First-principles data

- gas-phase reaction Ir(hfac)(CO)2 → Ir(hfac)(CO) + CO, hfac: hexafluoroacetylacetonate: a collision-limit estimate on ωB97M(2)//PBE0-D3(BJ) with Lindemann falloff (remark: not checked against measurements) log10 of the upper limit to the rate constant in s⁻¹ at 300 °C in 100 Pa of N2 -8.2
- gas-phase reaction WCl6 → WCl5 + Cl: a collision-limit estimate on CCSD(T)//PBE0-D3(BJ) with Lindemann falloff (remark: not checked against measurements; spin-orbit coupling is treated only roughly) log10 of the upper limit to the rate constant in s⁻¹ at 300 °C in 100 Pa of N2 -0.4
- the gas-phase reaction RhCl(CO)2 → Rh(CO)2 + Cl: a collision-limit estimate on r2SCAN-D4//PBE0-D3(BJ) with Lindemann falloff (remark: not checked against measurements) log10 of the upper limit to the rate constant in s⁻¹ at 300 °C in 100 Pa of N2 -17.1
- gas-phase reaction SiH3CH3 → SiH2CH3 + H: a collision-limit estimate on ωB97M-V//PBE0-D3(BJ) with Lindemann falloff (remark: not checked against measurements) log10 of the upper limit to the rate constant in s⁻¹ at 300 °C in 100 Pa of N2 -18.4
- gas-phase reaction CH2CHI → CH2CH + I: a collision-limit estimate on r2SCAN-D4//PBE0-D3(BJ) with Lindemann falloff (remark: not checked against measurements) log10 of the upper limit to the rate constant in s⁻¹ at 300 °C in 100 Pa of N2 -9.1
- gas-phase reaction Al(iPr-amd)Cl2 → Al(iPr-amd)Cl + Cl, iPr-amd: N,N'-diisopropylacetamidinate: a collision-limit estimate on PBE0-D3(BJ) with Lindemann falloff (remark: not checked against measurements) log10 of the upper limit to the rate constant in s⁻¹ at 300 °C in 100 Pa of N2 -29.4
- gas-phase reaction BH2OCH(CH2N(CH3)2)(CH3) → BH2OCHCH2N(CH3)2 + CH3: a collision-limit estimate on CCSD(T)//PBE0-D3(BJ) with Lindemann falloff (remark: not checked against measurements) log10 of the upper limit to the rate constant in s⁻¹ at 300 °C in 100 Pa of N2 -12.2
- gas-phase reaction CH3CH2CH2CH2CH3 → CH3CH2CH2 + C2H5: a collision-limit estimate on r2SCAN-D4//PBE0-D3(BJ) with Lindemann falloff (remark: not checked against measurements) log10 of the upper limit to the rate constant in s⁻¹ at 300 °C in 100 Pa of N2 -8.8
- gas-phase reaction CH3CH(CH3)NCCHNC(CH3)CH3 → CH3C(CH3)NCH + CH3CH(CH3)NC: a collision-limit estimate on ωB97M-V//PBE0-D3(BJ) with Lindemann falloff (remark: not checked against measurements) log10 of the upper limit to the rate constant in s⁻¹ at 300 °C in 100 Pa of N2 3.1
- gas-phase reaction CH3CHCHCCH → CH2CHCHCCH + H: a collision-limit estimate on ωB97M-V//PBE0-D3(BJ) with Lindemann falloff (remark: not checked against measurements) log10 of the upper limit to the rate constant in s⁻¹ at 300 °C in 100 Pa of N2 -15.0
- gas-phase reaction WOBr2 → WBr2 + O: a collision-limit estimate on ωB97M-V//PBE0-D3(BJ) with Lindemann falloff (remark: not checked against measurements; a ground state's spin is unsure) log10 of the upper limit to the rate constant in s⁻¹ at 300 °C in 100 Pa of N2 -50.8
- the gas-phase reaction SiI3N(C(CH3)(NCH(CH3)2))(CH(CH3)2) → SiI3N(C(CH3)(NCH(CH3)2))(CHCH3) + CH3: a collision-limit estimate on ωB97M(2)//PBE0-D3(BJ) with Lindemann falloff (remark: not checked against measurements) log10 of the upper limit to the rate constant in s⁻¹ at 300 °C in 100 Pa of N2 -10.8
- the gas-phase reaction MoH2(EtCp)2 → Mo(EtCp)2 + H2: a collision-limit estimate on PBE0-D3(BJ) with Lindemann falloff (remark: not checked against measurements; the products need a change of spin) log10 of the upper limit to the rate constant in s⁻¹ at 300 °C in 100 Pa of N2 6.7
- gas-phase reaction Al(C2H5)Br2 → Al(CH2)Br2 + CH3: a collision-limit estimate on ωB97M-V//PBE0-D3(BJ) with Lindemann falloff (remark: not checked against measurements) log10 of the upper limit to the rate constant in s⁻¹ at 300 °C in 100 Pa of N2 -13.3
- the gas-phase reaction Zn(N(CH3)2)(C2H5) → Zn(N(CH3)2) + C2H5: a collision-limit estimate on r2SCAN-D4//PBE0-D3(BJ) with Lindemann falloff (remark: not checked against measurements) log10 of the upper limit to the rate constant in s⁻¹ at 300 °C in 100 Pa of N2 -4.8
- gas-phase reaction ZrI3 → ZrI2 + I: a collision-limit estimate on ωB97M-V//PBE0-D3(BJ) with Lindemann falloff (remark: not checked against measurements; a ground state's spin is unsure) log10 of the upper limit to the rate constant in s⁻¹ at 300 °C in 100 Pa of N2 -17.7
- gas-phase reaction Cu(hfac)(vtms) → Cu(vtms) + hfac, hfac: hexafluoroacetylacetonate, vtms: vinyltrimethylsilane, SiC5H12: a collision-limit estimate on ωB97M-V//PBE0-D3(BJ) with Lindemann falloff (remark: not checked against measurements) log10 of the upper limit to the rate constant in s⁻¹ at 300 °C in 100 Pa of N2 -23.6
- gas-phase reaction RhCp(CO)2 → RhCp(CO) + CO: a collision-limit estimate on ωB97M(2)//PBE0-D3(BJ) with Lindemann falloff (remark: not checked against measurements; a ground state's spin is unsure) log10 of the upper limit to the rate constant in s⁻¹ at 300 °C in 100 Pa of N2 -3.4
- gas-phase reaction Al(N(CH3)2)2(EtCp) → Al(cyclo[C(CHCH3)CHCHCHCH])(N(CH3)2) + HN(CH3)2: transition-state theory on r2SCAN-D4//PBE0-D3(BJ) with Lindemann falloff (remark: the same calculation in ωB97M-V missed its lab check on main-group rates; the saddle lies below the separated products) log10 of the upper limit to the rate constant in s⁻¹ at 300 °C in 100 Pa of N2 -1.4
- gas-phase reaction Al(C2H5)2F → Al(C2H5)(CH2)F + CH3: a collision-limit estimate on CCSD(T)//PBE0-D3(BJ) with Lindemann falloff (remark: not checked against measurements) log10 of the upper limit to the rate constant in s⁻¹ at 300 °C in 100 Pa of N2 -12.0
- the gas-phase reaction cyclo[C(CH3)CH2CH2CHCHCH] → cyclo[C(CH3)CHCH2CHCHCH] + H: a collision-limit estimate on ωB97M(2)//PBE0-D3(BJ) with Lindemann falloff (remark: not checked against measurements) log10 of the upper limit to the rate constant in s⁻¹ at 300 °C in 100 Pa of N2 -12.6
- gas-phase reaction Al(CH3CH(CH2)CH3)2(EtCp) → Al(CH3CH(CH2)CH3)2 + EtCp: a collision-limit estimate on r2SCAN-D4//PBE0-D3(BJ) with Lindemann falloff (remark: not checked against measurements) log10 of the upper limit to the rate constant in s⁻¹ at 300 °C in 100 Pa of N2 -7.7
- gas-phase reaction Ru(cymene)(tmm) → Ru(tmm) + cymene, cymene: p-cymene, tmm: trimethylenemethane: a collision-limit estimate on PBE0-D3(BJ) with Lindemann falloff (remark: not checked against measurements) log10 of the upper limit to the rate constant in s⁻¹ at 300 °C in 100 Pa of N2 -7.0
- gas-phase reaction Ir(acac)(CO)2 → Ir(CO)2 + acac, acac: acetylacetonate: a collision-limit estimate on PBE0-D3(BJ) with Lindemann falloff (remark: not checked against measurements; spin-orbit coupling is treated only roughly) log10 of the upper limit to the rate constant in s⁻¹ at 300 °C in 100 Pa of N2 -18.8
- the gas-phase reaction SiCl3CH3 → CH3 + SiCl3: a collision-limit estimate on r2SCAN-D4//PBE0-D3(BJ) with Lindemann falloff (remark: not checked against measurements) log10 of the upper limit to the rate constant in s⁻¹ at 300 °C in 100 Pa of N2 -14.3
- gas-phase reaction Ru3(CO)12 → Ru3(CO)11 + CO: a collision-limit estimate on ωB97M(2)//PBE0-D3(BJ) with Lindemann falloff (remark: not checked against measurements; far from the other functionals) log10 of the upper limit to the rate constant in s⁻¹ at 300 °C in 100 Pa of N2 2.4
- the gas-phase reaction WBr5 → WBr4 + Br: a collision-limit estimate on PBE0-D3(BJ) with Lindemann falloff (remark: not checked against measurements; spin-orbit coupling is treated only roughly) log10 of the upper limit to the rate constant in s⁻¹ at 300 °C in 100 Pa of N2 -1.8
- gas-phase reaction CH2CHCCH → CHCHCCH + H: a collision-limit estimate on CCSD(T)//PBE0-D3(BJ) with Lindemann falloff (remark: not checked against measurements) log10 of the upper limit to the rate constant in s⁻¹ at 300 °C in 100 Pa of N2 -26.0
- the gas-phase reaction cyclo[CH2CH2CH2CH2CHCH] → cyclo[CH2CH2CH2CHCHCH] + H: a collision-limit estimate on CCSD(T)//PBE0-D3(BJ) with Lindemann falloff (remark: not checked against measurements) log10 of the upper limit to the rate constant in s⁻¹ at 300 °C in 100 Pa of N2 -15.0
- gas-phase reaction HI → H + I: a collision-limit estimate on CCSD(T)//PBE0-D3(BJ) with Lindemann falloff (remark: not checked against measurements) log10 of the upper limit to the rate constant in s⁻¹ at 300 °C in 100 Pa of N2 -19.5
- gas-phase reaction Ru(acac)3 → Ru(CH3C(O)CHCO)(acac)2 + CH3, acac: acetylacetonate: a collision-limit estimate on ωB97M(2)//PBE0-D3(BJ) with Lindemann falloff (remark: not checked against measurements) log10 of the upper limit to the rate constant in s⁻¹ at 300 °C in 100 Pa of N2 -4.5
- gas-phase reaction Al(CH3CH(CH2)CH3)2Br → Al(CH3CH(CH2)CH3)Br + CH3CH(CH2)CH3: a collision-limit estimate on PBE0-D3(BJ) with Lindemann falloff (remark: not checked against measurements) log10 of the upper limit to the rate constant in s⁻¹ at 300 °C in 100 Pa of N2 -7.6